First-principles data

crystal	symmetry	functional	theoretical least direct gap by G0W0 with spin-orbit coupling [eV]	theoretical excess of the least direct gap over the band gap by G0W0 with spin-orbit coupling [eV]
TlLaSe2	R-3m	G0W0@r²SCAN (with r²SCAN's spin-orbit coupling added)	2.75	0.35